| formula | system | functional | effective coordination number of Nb | mean bond length of Nb [Å] | effective coordination number of Hf | mean bond length of Hf [Å] | effective coordination number of Mg | mean bond length of Mg [Å] |
|---|---|---|---|---|---|---|---|---|
| antipolar Pbca-HfO₂ with 3.12% of the host cations replaced by magnesium and 6.25% by niobium | cell and ions relaxed to zero stress, single Hf₂₉Nb₂MgO₆₄ SQS cell | r2SCAN+rVV10 | 6.6 | 2.049 | 6.8 | 2.131 | 6.6 | 2.172 |